Simulation summary

Compound & Symmetry & Case & Theory & Remark & Result \\
\hline
c-In₂O₃ & - & Rh(In) defect, charge +1, spin 1/2, on the In site with 6 O at a mean 2.18 Å, about Ci symmetry, nucleus: O with 4 In at 2.11 to 2.24 Å, 4.06 Å from the atom with the most spin, mean of 2 alike & HSE06 & - & ¹⁷O Fermi contact term -3.85 MHz; ¹⁷O anisotropic HFCC A_aniso (A∥ = A_iso + 2A_aniso) -2.18 MHz; oxygen-17 quadrupole coupling constant (QCC) -1.64 MHz; ηQ 0.71; N↑ − N↓ in the atom's Voronoi cell 0.012 electrons; net s-electron spin within the atom's projector augmented-wave sphere 0.001 electrons \\
monoclinic ZrO2 & P21/c & F on O's site next to Ti on Zr's site, charge -1, spin 1, on the O site with 3 Zr at a mean 2.09 Å, about C1 symmetry, nucleus: O with 3 Zr at 2.11 to 2.22 Å and 1 Ti at 2.18 Å, 2.18 Å from the atom with the most spin & HSE06 & - & ¹⁷O Fermi contact term 1.68 MHz; ¹⁷O anisotropic HFCC A_aniso (A∥ = A_iso + 2A_aniso) -1.51 MHz; oxygen-17 quadrupole coupling constant (QCC) 0.40 MHz; ηQ 0.36; N↑ − N↓ in the atom's Voronoi cell 0.046 electrons; p-projected spin magnetization within the atom's PAW sphere 0.005 electrons \\
monoclinic HfO₂ & P2₁/c & Cuᵢ-Sr(Hf) complex, charge +2, spin 1/2, about C1 symmetry, nucleus: O with 1 O at 2.09 Å and 4 Hf at 2.15 to 2.45 Å, 2.09 Å from the atom with the most spin & DD-PBE0 on HSE06 geometries & - & ¹⁷O Fermi contact term -72.3 MHz; ¹⁷O anisotropic HFCC A_aniso (A∥ = A_iso + 2A_aniso) -65.8 MHz; oxygen-17 quadrupole coupling constant (QCC) -5.91 MHz; N↑ − N↓ in the atom's Voronoi cell 0.396 electrons \\
ZrHfO₄ & Pc & Oᵢ-Ta(Hf) complex, polar orthorhombic phase, Hf and Zr in alternate (001) planes, charge -2, spin 1/2, about C1 symmetry, nucleus: O with 1 Ta at 2.00 Å, 1 Zr at 2.10 Å, 2 Hf at 2.13 to 2.76 Å and 1 O at 2.27 Å, part of the defect, 2.0 Å from the atom with the most spin & PBEsol on HSE06 geometries & - & ¹⁷O Fermi contact term 1.20 MHz; ¹⁷O anisotropic HFCC A_aniso (A∥ = A_iso + 2A_aniso) -3.35 MHz; oxygen-17 quadrupole coupling constant (QCC) -1.88 MHz; N↑ − N↓ in the atom's Voronoi cell 0.032 electrons \\
corundum (Al₂O₃) & - & Hᵢ-Hf(Al) complex, charge +1, spin 1/2, about C1 symmetry, nucleus: O with 3 Al at 1.85 to 2.00 Å and 1 Hf at 1.99 Å, 2.33 Å from the atom with the most spin & r2SCAN on HSE06 geometries & this charge is never the stable one; in a test radical the isotropic part was over 25% off the all-electron value & ¹⁷O Fermi contact term -5.14 MHz; ¹⁷O anisotropic HFCC A_aniso (A∥ = A_iso + 2A_aniso) -4.24 MHz \\
monoclinic Ga₂O₃ & - & S(O)-Li(Ga) complex, charge +1, spin 1/2, on the Ga site with 4 O at a mean 1.84 Å and the O site with 3 Ga at a mean 1.91 Å, about C1 symmetry, nucleus: O with 1 Li at 1.79 Å and 2 Ga at 1.79 to 1.84 Å, 2.78 Å from the atom with the most spin & PBEsol on HSE06 geometries & this charge is never the stable one & ¹⁷O Fermi contact term -8.25 MHz; ¹⁷O anisotropic HFCC A_aniso (A∥ = A_iso + 2A_aniso) -8.56 MHz; oxygen-17 quadrupole coupling constant (QCC) -5.43 MHz; N↑ − N↓ in the atom's Voronoi cell 0.055 electrons \\